Simulation summary

reaction Al(acac)(CH3)2* → Al(acac)(CH3)* + CH3* on Al-terminated RuAl(100), acac: acetylacetonate; RPBE//rev-vdW-DF2 (remark: this method puts whole depositions too far uphill); reaction energy (each species adsorbed separately) -0.16 eV
gaseous Sn(NH2)4, name: tetraamidotin; ωB97X-D3(BJ); zero-point energy 2.760 eV
(111)-oriented polar orthorhombic Hf0.5Zr0.5O2 (space group Pca2_1) between short-circuited (0001)-oriented ruthenium electrodes, 8-cation-layer ordered-alloy film, hcp Ru coherently strained to it, single domain, atomically abrupt interfaces, cubic fluorite as the polarization reference; TASK on r²SCAN+rVV10 geometries (remark: the same calculation in HSE06 missed its lab check); electron barrier (interface that the polarization points away from) 2.19 eV; electron barrier (interface that the polarization points toward) 2.43 eV; hole barrier (interface that the polarization points away from) 3.13 eV; hole barrier (interface that the polarization points toward) 2.89 eV
alpha-quartz SiO2 (space group P3221), As on Si's site next to Mg on Si's site, charge 0, spin 1/2, about C1 symmetry, nucleus: Mg with 4 O at 1.81 to 1.92 Å, part of the defect, 1.9 Å from the atom with the most spin; PBEsol on HSE06 geometries (remark: HSE06, which gave the structure, may spread the hole too far); quadrupole coupling eQVzz/h of ²⁵Mg -16.8 MHz; net spin on the atom (in its Voronoi cell) -0.005 electrons
4-layer stack of InSe in AbbA BaaB AbbA BaaB stacking, sites labeled bottom to top, uppercase for anions and lowercase for cations; rev-vdW-DF2 with spin-orbit coupling (remark: not checked against measurements); valence band maximum relative to the vacuum above (at 0.17 of the way from Γ to M) -5.638 eV; share of the valence band maximum on layer 1 from the bottom 16 %; share of the valence band maximum on layer 2 from the bottom 34 %; share of the valence band maximum on layer 3 from the bottom 34 %; share of the valence band maximum on layer 4 from the bottom 16 %; conduction band minimum relative to the vacuum above (at Γ) -5.022 eV
the aqueous cleavage of the Si-N bond of Si(NHSiH3)2F-NHSiH3 (a cluster model of silicon nitride) by HF, 3 further explicit waters, etchant at 1 mol/L, associative path; ωB97M-V/SMD//B3LYP-D4 (remark: this method missed its lab check; ωB97M-V's Si-N barriers are far below those from measured etch rates); gas-phase electronic part of the Gibbs energy barrier at 25 °C -12.6 kJ/mol; continuum solvation part of the Gibbs energy barrier at 25 °C 4.1 kJ/mol; zero-point part of the Gibbs energy barrier at 25 °C 3.3 kJ/mol; thermal enthalpy part of the Gibbs energy barrier at 25 °C -0.7 kJ/mol; entropic (-TΔS) part of the Gibbs energy barrier at 25 °C 53.9 kJ/mol
gaseous tantalum pentaiodide (TaI5), Ta atom (bonded to 5 I), molecule in vacuo; HSE06 ΔSCF on r²SCAN+rVV10 geometries (remark: its lab check passed, but lacked some of these elements; its calibration, in a metal, may not carry over; less sure for a transition metal in a compound); core-level Ta 4f7/2 binding energy (from the vacuum level, calibrated to one measured line) 32.25 eV
BaPdSi (space group P213, #198), r²SCAN geometry; GGA-PBEsol; ballistic conductance per area (across the (001) plane) 0.155 ×10¹⁵ S/m²; ballistic conductance per area (across the (110) plane) 0.160 ×10¹⁵ S/m²; ballistic conductance per area (across the (111) plane) 0.162 ×10¹⁵ S/m²
tetragonal HfO2:Y,Nb (P42/nmc, 6.25% Y and 6.25% Nb relative to all cations), εxx = εyy = 0% referred to the polar phase's (001) plane, this phase's own lowest-energy orientation, one SQS realization, Hf28Y2Nb2O64; LDA (remark: not checked against measurements; the tetragonal cell is distorted, and is tetragonal only on average); mean optical permittivity 5.23
unsupported ultrathin film of rutile-phase SnO2 (P42/mnm) consisting of 5 cation planes parallel to (100), clean slab; one-shot HSE06 on r²SCAN+rVV10 orbitals and geometries (remark: not checked against measurements; a one-shot gap may be too wide; the k-mesh can miss a band edge); electron affinity (from the bulk band edge, mean of both faces) 6.38 eV
clean Cu(111), ordered monolayer of the carboxylic acid C12H24O2 (R-COOH → RCOO* + ½ H2, R = undecyl), molecules packed at 4.55 per nm², 1 to a cell; rev-vdW-DF2 (remark: this kind of calculation missed its lab check; such tilts were far too large); tilt of the tails from the surface normal 38 degrees
a-In-Zn-O (cation ratio In:Zn = 1:2), H on metal at interstitial H (charge -1); HSE06 on r²SCAN geometries (remark: such values missed their lab check, which had only other elements; a learned potential made the glass; some sites may ionize in a larger cell; some sites aren't minima in HSE06; some sites include a lasting rearrangement of the glass; most sites probably have a lower form); size of the quadrupole coupling C_Q of ²H (mean over 8 sites) 0.058 MHz; size of the quadrupole coupling C_Q of ²H (lowest of 8 sites) 0.033 MHz; size of the quadrupole coupling C_Q of ²H (highest of 8 sites) 0.080 MHz; scatter (1σ) of the size of the quadrupole coupling C_Q of ²H (over 8 sites) 0.015 MHz
a-In2O3, In atom (bonded to 6 O; to 5 O without the defect; 3.14 Å from the defect) at an O vacancy (charge +2; the missing O was bonded to 4 In; nearest metals In at 1.9 Å, In at 2.3 Å, In at 2.6 Å, In at 2.8 Å and In at 3.0 Å); r²SCAN (remark: such values missed their lab check, which had only other elements; a learned potential made the glass); quadrupole coupling C_Q of ¹¹⁵In -211 MHz; field-gradient asymmetry η 0.79
amorphous In-Ga-Zn oxide (In:Ga:Zn = 1:1:2), O atom (bonded to 2 Ga and 1 Zn; to 1 In, 2 Ga and 1 Zn without the defect; 3.96 Å from the defect) at interstitial H (charge -1; as a hydroxyl; nearest metals Zn at 2.3 Å, Zn at 2.4 Å, In at 2.5 Å, Zn at 2.8 Å and Zn at 3.1 Å); r²SCAN (remark: not checked against measurements; a learned potential made the glass; metals trap two of the electrons, and in HSE06 such forms are almost never as stable as charge +1; without the cell's charged background, about 0.2 eV higher per unit of positive charge; with the core hole its sign may differ); initial-state O 1s binding-energy shift (relative to its element's mean in the defect-free film) 0.23 eV; initial-state O 1s binding-energy shift (relative to the same atom without the defect) -0.36 eV
single interstitial Ga atom in a-SiBCN:H with 8% H, charge state q = +1, arithmetic mean over cells; DD-PBE0 on r²SCAN geometries (remark: not checked against measurements; the glass is a bond-switching model; the guest binds to a flaw of the glass in some cells; may be too low, as a lower state was found; a lower path may be missing); barrier to migrate 10 Å from its lowest site 2.31 eV
amorphous multicomponent oxide with In, Ga and Zn cations in a mole ratio of 2:2:1, O atom (of a hydroxyl; neighbours Ga at 1.83 Å (which has 4 O), In at 2.16 Å (6 O); H at 1.004 Å; 1.0 Å from the defect) at interstitial H (charge +1; as a hydroxyl; nearest metals Ga at 2.3 Å, Ga at 2.5 Å, Ga at 2.6 Å, In at 2.7 Å and In at 3.5 Å), spectral broadening 1 eV, measured ZnO peak used as the energy calibration standard; LAK with a full core hole on r²SCAN geometries (remark: not checked against measurements; a learned potential made the glass; includes a lasting rearrangement of the glass); peak cross-section of the O K-edge absorption (1st of 3 peaks) 0.75 Mb; peak cross-section of the O K-edge absorption (2nd of 3 peaks) 1.31 Mb; peak cross-section of the O K-edge absorption (3rd of 3 peaks) 0.40 Mb
w-GaN:Lu with Lu at 16.7% of cation sites, (0001) film, equibiaxial strain +2%, one SQS realization (Ga40Lu8N48), single polarization domain; LDA (remark: not checked against measurements); piezoelectric constant e33 1.77 C/m²; piezoelectric constant e31 -0.43 C/m²; piezoelectric constant e15 -0.20 C/m²; piezoelectric constant e31,f of a clamped film -1.17 C/m²
8-formula-unit SrTiO3 perovskite supercell with 4 Ba substituted for Sr, one quasi-random cell, (110) film at +2% biaxial strain, space group Cc, pseudocubic axes a ≤ b; r²SCAN+rVV10 (remark: not checked against measurements; for one orientation of the dopants; omits the quantum motion that keeps real SrTiO3 non-polar; includes local shifts around the defects); mean polar displacement of Ti along a 0.094 Å; mean polar displacement of Ti along b 0.094 Å; mean polar displacement of Ti along c 0.138 Å
gaseous ScF2, name: scandium difluoride; ωB97M-V//ωB97X-D3(BJ); change in the cation's energy on relaxing from the neutral's geometry -0.17 eV; change in the anion's energy on relaxing from the neutral's geometry -0.02 eV
bare amorphous InGaZnO4, reaction Ta(NMe2)5 → Ta(NMe2)4* + NMe2* (dissociative adsorption), 1.16 nm² supercell; r²SCAN+rVV10 (remark: one patch of a glass that a learned potential made; other bonds change too); zero-point correction to the activation barrier (from the adsorbed state) 0.00 eV; zero-point correction to the transition-state energy (relative to the separated reactants) 0.01 eV; zero-point correction to the reaction energy (from the separated reactants to the product) 0.02 eV
w-Al0.67Sc0.33N:La with La at 8.33% of cation sites, (0001) film, -2% biaxial strain, one Al28Sc16La4N48 SQS; LDA (remark: the same calculation in HSE06 missed its lab check); calculated band gap (counting any defect levels) 2.61 eV
H-terminated Ge(111) (one H per surface Ge atom), etch step (*Ge)3GeH + HF(g) + HF(g) → (*Ge)3GeF + HF(g) + H2(g) (HF replacing H, with a second HF as the proton's relay), cell area 1.25 nm²; HSE06-D3(BJ)//r²SCAN+rVV10 with a ωB97M-V cluster correction (remark: not checked against measurements); co-adsorption energy of both molecules before reaction (negative if bound) -0.43 eV; reaction energy (from the separated reactants to the separated products) -0.31 eV; reaction energy (from the separated reactants to the adsorbed products, before desorption) -0.77 eV; desorption energy of both gaseous products 0.46 eV
aluminum substituting for nickel at the Σ9 (221)[1-10] symmetric tilt grain boundary in CsCl-type NiAl, areal concentration: one antisite defect in every 0.74 nm²; r²SCAN (remark: not checked against measurements); segregation energy from a substitutional site in bulk NiAl (negative if bound) (most stable site) -1.22 eV
atomistic model 2 of the all-amorphous SiO2-on-InGaZnO4 stack, Si atom (bonded to 3 O at 1.61 to 1.62 Å and 1 N at 1.69 Å; bonded to the added N; 5.2 Å into the amorphous SiO2 from the interface) at an O vacancy with added NH (charge 0; 6.3 Å into the amorphous SiO2 from the interface) in a stack; HSE06 ΔSCF (remark: atoms' shifts narrowly missed their lab check; one small model of the interface; the frozen core made Si's shifts 12% too large in test molecules); core-level Si 2p binding-energy shift (relative to the mean line inside the amorphous SiO2 without the defect) -0.41 eV
polar orthorhombic (Pca21) HfO2, clamped to the polar phase's (011) plane at -3% biaxial strain, in its own lowest orientation; r²SCAN (remark: not checked against measurements); energy relative to the polar Pca21 film 0.0 meV per formula unit
4H-SiC (space group P63mc), vacancy of C next to a vacancy of C, 4H polytype, charge -1, spin 1/2, on the quasi-cubic site of C and the quasi-cubic site of C, about C1 symmetry, nucleus: Si with 3 C at 1.87 to 1.93 Å, 3.12 Å from the atom with the most spin; PBEsol on HSE06 geometries; net spin on the atom (in its Voronoi cell) 0.096 electrons
OH-containing amorphous SiO2 (OH/Si molar ratio 1/6, cell composition Si36O75H6), one NH3 molecule; r²SCAN+rVV10 (remark: not checked against measurements; the glass is a bond-switching model; in some cells what the saddle joins is unconfirmed, or the barrier is only a lower bound for its path, or a lower path may be missing, or one of the path's saddles is unconfirmed, so the barrier may be too low); barrier to permeation (highest point of the easiest path through the glass, relative to the free gas, median over 5 cells) 0.23 eV; barrier to permeation with zero-point energy (highest point of the easiest path through the glass, relative to the free gas, median over 5 cells) 0.40 eV; barrier to diffusion (highest point of the easiest path through the glass, relative to the lowest site, median over 5 cells) 1.02 eV; barrier to diffusion with zero-point energy (highest point of the easiest path through the glass, relative to the lowest site, median over 5 cells) 1.08 eV
amorphous Si3N4 film surface with NH2 and NH site densities of 4.3 and 4.3 nm⁻², respectively, reaction N-H* + CoCp(CO)2 → N-Co(CO)2* + CpH (CoCp(CO)2 = dicarbonyl(cyclopentadienyl)cobalt), surface cell area 1.16 nm²; HSE06-D3(BJ)//r²SCAN+rVV10 (remark: r2SCAN+rVV10 missed its lab check on barriers; its edge-sharing tetrahedra may be unusually reactive; one patch of a glass that a learned potential made; the slab has a lower form); activation barrier (from the adsorbed state) 1.71 eV; transition-state energy (relative to the separated reactants) 0.89 eV
gas-phase dissociative ionization e⁻ + HfCl4(NHMe2) → HfCl4 + HNMe2⁺ + 2 e⁻; B2GP-PLYP-D3(BJ)//ωB97X-D3(BJ) (remark: not checked against measurements); thermochemical threshold energy at 0 K 9.39 eV
boron at the symmetric [1-10] tilt boundary Σ3 (112) of fcc rhodium, interstitial segregant, 2.83 atoms/nm² of boundary; r²SCAN; shortest B-Rh distance 2.09 Å; Bader charge of the B solute 0.18 e; expansion normal to the boundary, relative to the clean one 0.12 Å
pristine α-Al2O3(0001), Al atom (in CH3Al; bonded to C, and to 3 O of the surface) of reacted AlMe3 (split into CH3Al (on O) and 2 × CH3 (on Al)), adsorbed at an areal density of 0.73/nm²; r²SCAN ΔSCF on r²SCAN+rVV10 geometries (remark: its lab check passed, but had no case like this; other products may be lower); core-level Al 2p3/2 binding-energy shift (relative to the substrate's own line) 0.17 eV; initial-state part of the Al 2p3/2 shift (relative to the substrate's own line) -0.06 eV; final-state (screening) part of the Al 2p3/2 shift (relative to the substrate's own line) 0.23 eV
Mo/N-terminated β-Mo2N(001) with an adsorbed layer of CH3, supercell area of 1.08 nm²; rev-vdW-DF2 (remark: not checked against measurements); mean adsorption energy per adsorbate (negative if bound) (9.3 per nm²) -2.13 eV; mean adsorption energy per adsorbate (negative if bound) (11.1 per nm²) -1.79 eV